Simulation summary

| crystal | symmetry | system | theory | computed bandgap [eV] |
|---|---|---|---|---|
| Ba2LaRuO6 | R-3 | +2% uniaxial strain along [0001] | GW (G0W0 from r²SCAN) | 1.88 |